Si (space group Fd-3m), ordered alloy with C on 1 of 16 Si sites, neutral Si15C cell of symmetry F-43m, in shear on (111) along [11-2], other stresses relaxed by DFT (r2SCAN) → shear component of the Cauchy stress at an imposed shear strain of 1.4% 0.88 GPa, shear component of the Cauchy stress at an imposed shear strain of 3.5% 2.13 GPa, shear component of the Cauchy stress at an imposed shear strain of 7% 3.97 GPa, shear component of the Cauchy stress at an imposed shear strain of 10.5% 5.54 GPa, shear component of the Cauchy stress at an imposed shear strain of 14% 6.64 GPa, shear component of the Cauchy stress at an imposed shear strain of 17.5% 7.49 GPa
aluminium nitride (space group P6_3mc), periodically ordered alloy containing 1 Ga_Al per 6 Al lattice sites, wurtzite phase, neutral Al5GaN6 cell with P31m symmetry, sheared on the (10-10) plane in the [-12-10] direction, all other stresses relaxed to zero by RPBE → shear component of the Cauchy stress at an imposed shear strain of 21% 18.0 GPa, shear component of the Cauchy stress at an imposed shear strain of 24.5% 18.4 GPa, shear component of the Cauchy stress at an imposed shear strain of 28% 17.8 GPa
zirconium oxide (space group P4_2/nmc), tetragonal structure, in shear on (010) along [100], other stresses relaxed by DFT-PBEsol (remark: past the first instability in r2SCAN) → shear component of the Cauchy stress at an imposed shear strain of 10.5% 16.3 GPa, shear component of the Cauchy stress at an imposed shear strain of 14% 20.4 GPa, shear component of the Cauchy stress at an imposed shear strain of 17.5% 23.4 GPa, shear component of the Cauchy stress at an imposed shear strain of 19.8% 24.1 GPa, shear component of the Cauchy stress at an imposed shear strain of 21% 24.1 GPa, shear component of the Cauchy stress at an imposed shear strain of 21.9% 23.5 GPa
wolfram (space group Im-3m), sheared along [-1-11] on (123), cell otherwise free to relax by RPBE → shear component of the Cauchy stress at an imposed shear strain of 1.4% 2.12 GPa, shear component of the Cauchy stress at an imposed shear strain of 3.5% 5.18 GPa, shear component of the Cauchy stress at an imposed shear strain of 7% 9.76 GPa, shear component of the Cauchy stress at an imposed shear strain of 10.5% 13.4 GPa, shear component of the Cauchy stress at an imposed shear strain of 14% 15.9 GPa, shear component of the Cauchy stress at an imposed shear strain of 17.5% 16.7 GPa
RuAl (space group Pm-3m), in shear on (123) along [11-1], other stresses relaxed by DFT (r2SCAN) (remark: run without spin, though a magnetic state lies lower at the highest stress) → shear component of the Cauchy stress at an imposed shear strain of 1.4% 1.45 GPa, shear component of the Cauchy stress at an imposed shear strain of 3.5% 3.64 GPa, shear component of the Cauchy stress at an imposed shear strain of 7% 7.40 GPa, shear component of the Cauchy stress at an imposed shear strain of 10.5% 11.2 GPa, shear component of the Cauchy stress at an imposed shear strain of 14% 14.7 GPa, shear component of the Cauchy stress at an imposed shear strain of 17.5% 17.7 GPa
germanium (space group Fd-3m), (111)[11-2] shear superimposed on a constant hydrostatic tensile stress of 2 GPa, other stress components relaxed, stress and strain relative to the hydrostatic state by RPBE → shear component of the Cauchy stress at an imposed shear strain of 1.4% 0.48 GPa, shear component of the Cauchy stress at an imposed shear strain of 3.5% 1.18 GPa, shear component of the Cauchy stress at an imposed shear strain of 7% 2.24 GPa, shear component of the Cauchy stress at an imposed shear strain of 10.5% 3.15 GPa, shear component of the Cauchy stress at an imposed shear strain of 14% 3.84 GPa, shear component of the Cauchy stress at an imposed shear strain of 17.5% 4.38 GPa
metallic rhodium (space group Fm-3m), sheared along [-1-12] on (111), cell otherwise free to relax by DFT (r2SCAN) → shear component of the Cauchy stress at an imposed shear strain of 21% 20.8 GPa, shear component of the Cauchy stress at an imposed shear strain of 24.5% 20.3 GPa
platinum (space group Fm-3m), sheared along [1-10] on (111), cell otherwise free to relax by DFT (r2SCAN) (remark: a lower, probably false magnetic state was set aside; so low a stress is rough, and there may be a later peak; sensitive to the electronic smearing) → shear component of the Cauchy stress at an imposed shear strain of 7% 1.01 GPa
molybdenum (space group Im-3m), sheared along [-1-11] on (112), cell otherwise free to relax by DFT (r2SCAN) → shear component of the Cauchy stress at an imposed shear strain of 1.4% 1.89 GPa, shear component of the Cauchy stress at an imposed shear strain of 3.5% 4.80 GPa, shear component of the Cauchy stress at an imposed shear strain of 7% 9.29 GPa, shear component of the Cauchy stress at an imposed shear strain of 10.5% 13.0 GPa, shear component of the Cauchy stress at an imposed shear strain of 14% 15.6 GPa, shear component of the Cauchy stress at an imposed shear strain of 17.5% 16.5 GPa
InP (space group F-43m), under a constant hydrostatic pressure of 8 GPa, in shear on (111) along [11-2], other stresses relaxed, stress and strain counted from the hydrostatic state by RPBE → shear component of the Cauchy stress at an imposed shear strain of 1.4% 0.31 GPa, shear component of the Cauchy stress at an imposed shear strain of 3.5% 0.74 GPa, shear component of the Cauchy stress at an imposed shear strain of 7% 1.36 GPa, shear component of the Cauchy stress at an imposed shear strain of 10.5% 1.87 GPa, shear component of the Cauchy stress at an imposed shear strain of 14% 2.26 GPa, shear component of the Cauchy stress at an imposed shear strain of 17.5% 2.56 GPa
gold (space group Fm-3m), sheared along [100] on (001), cell otherwise free to relax by RPBE (remark: so low a stress is rough, and there may be a later peak) → shear component of the Cauchy stress at an imposed shear strain of 1.4% 0.30 GPa, shear component of the Cauchy stress at an imposed shear strain of 3.5% 0.66 GPa, shear component of the Cauchy stress at an imposed shear strain of 5.2% 0.83 GPa, shear component of the Cauchy stress at an imposed shear strain of 6.1% 0.86 GPa, shear component of the Cauchy stress at an imposed shear strain of 7% 0.85 GPa, shear component of the Cauchy stress at an imposed shear strain of 10.5% 0.69 GPa
ruthenium metal (space group P6_3/mmc), sheared along [-12-10] on (10-10), cell otherwise free to relax by DFT (r2SCAN) → shear component of the Cauchy stress at an imposed shear strain of 1.4% 2.82 GPa, shear component of the Cauchy stress at an imposed shear strain of 3.5% 7.04 GPa, shear component of the Cauchy stress at an imposed shear strain of 7% 13.6 GPa, shear component of the Cauchy stress at an imposed shear strain of 10.5% 19.0 GPa
elemental iron (space group Im-3m), sheared along [-1-11] on (112), cell otherwise free to relax by RPBE (remark: functionals differ widely for this metal) → shear component of the Cauchy stress at an imposed shear strain of 17.5% 5.20 GPa, shear component of the Cauchy stress at an imposed shear strain of 21% 5.07 GPa
magnesia (space group Fm-3m), sheared along [001] on (110), cell otherwise free to relax by RPBE → shear component of the Cauchy stress at an imposed shear strain of 1.4% 1.94 GPa, shear component of the Cauchy stress at an imposed shear strain of 3.5% 4.84 GPa, shear component of the Cauchy stress at an imposed shear strain of 7% 9.66 GPa, shear component of the Cauchy stress at an imposed shear strain of 10.5% 14.4 GPa, shear component of the Cauchy stress at an imposed shear strain of 14% 19.2 GPa, shear component of the Cauchy stress at an imposed shear strain of 17.5% 23.8 GPa
strontium titanium oxide (space group Pm-3m), cubic perovskite structure, relaxed shear deformation along [110] on (001) by DFT (r2SCAN) (remark: in r2SCAN the structure is unstable, or nearly so, even before it's strained) → shear component of the Cauchy stress at an imposed shear strain of 1.4% 1.72 GPa, shear component of the Cauchy stress at an imposed shear strain of 3.5% 4.29 GPa, shear component of the Cauchy stress at an imposed shear strain of 7% 8.58 GPa, shear component of the Cauchy stress at an imposed shear strain of 10.5% 12.9 GPa, shear component of the Cauchy stress at an imposed shear strain of 14% 17.1 GPa, shear component of the Cauchy stress at an imposed shear strain of 17.5% 21.3 GPa
NbN (space group Fm-3m), in shear on (001) along [110], other stresses relaxed by RPBE (remark: in r2SCAN the structure is unstable, or nearly so, even before it's strained) → shear component of the Cauchy stress at an imposed shear strain of 1.4% 0.90 GPa, shear component of the Cauchy stress at an imposed shear strain of 3.5% 2.41 GPa, shear component of the Cauchy stress at an imposed shear strain of 7% 5.39 GPa, shear component of the Cauchy stress at an imposed shear strain of 10.5% 7.83 GPa, shear component of the Cauchy stress at an imposed shear strain of 14% 9.65 GPa, shear component of the Cauchy stress at an imposed shear strain of 15.8% 9.95 GPa